DFT results

According to r²SCAN molecular dynamics, the recoil ejection of Ge from the surface of Ge(111), with one H on each top Ge atom (kick along the outward normal to the Ge atom, which has 4 Ge-Ge bonds to the surface and lies 2.34 Å below the highest atom, 1.25 nm² cell at 0 K, one trajectory after a recoil of 11.12 eV) has a force pulling the Ge back (at 9.72 fs) of 2.95 eV/Å, a force pulling the Ge back (at 20.49 fs) of 1.79 eV/Å, a force pulling the Ge back (at 29.98 fs) of 0.91 eV/Å, a force pulling the Ge back (at 41.74 fs) of 1.34 eV/Å, a force pulling the Ge back (at 54.09 fs) of 2.57 eV/Å and a force pulling the Ge back (at 65.04 fs) of 3.01 eV/Å.
According to rev-vdW-DF2, the band of the C-H stretch of CH3 bonded to two Si (the 2nd highest in wavenumber of 3 such; one mode per cell) at the reacting site after the step SiMe3(NMe2) → SiMe3* + NMe2* on adsorbate-free β-Si3N4(0001) surface (simulation cell of 1.5 nm²) (remark: not checked against measurements; the product may have lower forms) has an infrared intensity (per cell, field normal to the surface) of 6.5 km/mol.
According to GGA-PBEsol, Cu (fcc) sigma-3 (111)[1-10] symmetric tilt grain boundary containing Br (area per solute atom of 0.66 nm²) (remark: only its sign in r2SCAN was checked against measurements) has a Rice-Wang change in the work of separation per solute atom (negative if embrittling) (solute left where the cleavage finds it) of -3.07 eV.
At the HSE06 ΔSCF on r²SCAN geometries level, a defect pair of gallium incorporated on the aluminum sublattice and gallium incorporated on the aluminum sublattice (GaAl–GaAl) in alpha-aluminium oxide [#167] (charge 0, atom: O with 2 Al at 1.85 Å and 2 Ga at 2.05 Å, 2.0 Å from the defect) (remark: such values missed their lab check) shows a core-level O 1s binding-energy shift (relative to the perfect crystal) of -0.26 eV.